Ba2PCl (space group R-3m), (11-20) surface, 9.1 Å film
functional: HSE06@PBE
electron affinity: 1.57 eV

AgCuAl2O4 (space group No. 187), (11-20) face, t_film = 5.8 Å
functional: PBE+D4
electron affinity: 3.67 eV

Ge2SSe (space group No. 26), atomically thin sheet, 1 ML
functional: rev-vdW-DF2
electron affinity: 3.50 eV

Cs2GeCl6 (caesium hexachlorogermanate), (111)-oriented film, approx. thickness 11 Å, Cu instead of the outermost Cs
functional: GGA-PBE
electron affinity: 6.59 eV

NaCuCl2 (space group No. 156), (11-20) face, t_film = 8.1 Å
functional: GGA-PBE
electron affinity: 2.54 eV

CaGeN2 (space group No. 122), (110) face, t_film = 5.7 Å
functional: HSE06@PBE
electron affinity: 2.31 eV

orthorhombic calcium difluoride, (010) face, t_film = 8.9 Å
functional: PBEsol+D3(BJ)
electron affinity: 1.12 eV

low quartz (silicon dioxide), (0001) face, t_film = 16.3 Å
functional: r²SCAN
electron affinity: 4.16 eV
expt.: SiO2 (phase not stated): electron affinity = 0.9 eV

Ga2AlSbAs2 (space group P3m1), (11-20) surface, 6.2 Å film
functional: GGA-PBEsol
electron affinity: 4.90 eV

SnGeO4 (space group No. 113), (001) face, t_film = 12.2 Å
functional: RPBE+D3
electron affinity: 5.50 eV

Ga4Te2SeS (space group No. 6), atomically thin sheet, 1 ML
functional: r²SCAN
electron affinity: 3.99 eV

CuGaBr4 (space group No. 10), atomically thin sheet, 1 ML
functional: r²SCAN
electron affinity: 4.71 eV